Computed values

We ran r2SCAN on Ru_Al at the (101)[010] symmetric tilt grain boundary in θ-CuAl2 (Γ = 1/0.92 atoms/nm²) (remark: not checked against measurements; a lower structure of the clean boundary exists) and found that its solute-induced change in the work of separation per solute atom in the Rice-Wang model, lowest-energy site on either fracture surface (negative = embrittling) is 0.47 eV, its segregation-induced change in ideal work of fracture per unit area, solute at its most stable site on either fracture surface is 0.08 J/m² and its E_seg^FS (substitutional in bulk CuAl2 → lowest-energy site on either fracture surface, negative = bound) is -0.06 eV. When S-for-Si substitution at the (103)[010] symmetric tilt grain boundary in WSi2 with the C11b structure (Γ = 1/1.00 atoms/nm²) is calculated with r2SCAN (remark: not checked against measurements), the solute-induced change in the work of separation per solute atom in the Rice-Wang model, lowest-energy site on either fracture surface (negative = embrittling) is -3.12 eV, the segregation-induced change in ideal work of fracture per unit area, solute at its most stable site on either fracture surface is -0.50 J/m² and the E_seg^FS (substitutional in bulk WSi2 → lowest-energy site on either fracture surface, negative = bound) is -3.94 eV. We ran r2SCAN on W segregated at the Σ9 (221)[1-10] symmetric tilt grain boundary in fcc Rh (Γ = 1/0.87 atoms/nm²) (remark: only its sign was checked against measurements; the host has moments that may be an artifact) and found that its solute-induced change in the work of separation per solute atom in the Rice-Wang model, lowest-energy site on either fracture surface (negative = embrittling) is -0.20 eV and its segregation-induced change in ideal work of fracture per unit area, solute at its most stable site on either fracture surface is -0.04 J/m². We ran r2SCAN on Ru at the coincidence heterointerface formed by Ta-terminated trigonal Ta2N(0001) and Cu(111) (one solute per 0.72 nm² of interface, lattice-matched at 13:9 surface cells with a 13.9° twist, mismatch strain of -1.2% and -1.2% taken up by Ta2N) (remark: this method missed its lab check; an idealized interface, with no sites tried inside the Ta2N; the conductor would break within itself first) and found that its free-surface minus interface segregation energy per solute atom (Rice-Wang, negative = embrittling), with the solute on the Cu fracture surface is 0.90 eV and its change in work of separation per area for cleavage that leaves the solute on copper is 0.20 J/m².